Simulation summary

Crystal; System; Theory; Remark; Mean initial-state ΔEB(O 1s) relative to the same atoms with no defect [eV]
amorphous InGaZnO4; "13 O atoms (those within 4 Å of the defect) at an O vacancy (charge +2; the missing O was bonded to 1 In, 1 Ga and 1 Zn; nearest metals Ga at 2.3 Å, In at 2.5 Å, Zn at 2.7 Å, Ga at 2.7 Å and Ga at 3.2 Å)"; r²SCAN; "not checked against measurements; a learned potential made the glass; without the cell's charged background, about 0.2 eV higher per unit of positive charge"; 0.26